DFT results

compound  space group  case  functional  remark  EA [eV]  expt.
BaLa2ZrO6  P21/c  (001) surface, 6.0 Å film  PBEsol  -  1.96  -
AgCuS  Cmcm  (010) surface, 10.1 Å film  r2SCAN  -  4.36  -
aragonite-type lead carbonate(010) surface  -  slab thickness = 5.2 Å  PBE  -  2.83  -
fluorite cadmium fluoride(110) surface  -  slab thickness = 11.2 Å  optB86b-vdW  -  4.39  CdF2 (fluorite, Fm-3m): electron affinity = 4 eV (single crystal, photoemission yield)
GaAlO<sub>3</sub>(10-11) surface  R-3  slab thickness = 12.2 Å  PBE  -  4.56  -
zinc-blende BP  F-43m  (110) surface, 6.4 Å film  PBEsol  -  5.23  -
InGaAsSb(11-20) surface  P3m1  slab thickness = 6.4 Å  AM05  -  4.34  -
germanium (Ge)  -  (111) facet, film thickness: 16.3 Å, termination: H  r2SCAN  -  3.80  -
RbYS2  R-3m  (11-20) surface, 6.1 Å film  PBEsol  -  2.30  -
NaBiAsBr  R3m  free-standing 2D crystal, 1-layer  vdW-DF  doubtful  3.44  -
sodium carbide (NaC)  I4<sub>1</sub>/acd  (110) facet, slab thickness = 7.2 Å  PBE+D4  -  1.63  -
NiGa2S4  P-3m1  sheet, 1 layer  r2SCAN  not the ground state  3.68  -